First-principles data

DFT-HSE06 gives an Al-for-Zn substitution (Al$_{Zn}$) in tetragonal Cu$_3$RuZn$_4$ (space group P4/mmm) (1/16 substitution) a substitution energy of -0.61 eV.
DFT-r2SCAN predicts that the neutral La self-interstitial (La$_{i}$) in tetragonal Ga$_2$LaZr$_2$ (space group I4/mmm) (25-atom supercell) has a largest shift of a host atom of 0.794 Å.